AlBi₃O₆ (Imm2, No. 44) by GGA-PBEsol => calculated band gap 1.24 eV
Hf₂GeO₆ (P3̄m1, No. 164) by PBE0@PBE => calculated band gap 4.39 eV
Mg2ZnO3 (C2/m), -3% biaxial strain in the (010) plane by GGA-PBEsol => calculated band gap 3.22 eV
K2GeF6 (P-3m1), -0.5% uniaxial strain along [0001] by HSE06@PBE => calculated band gap 8.46 eV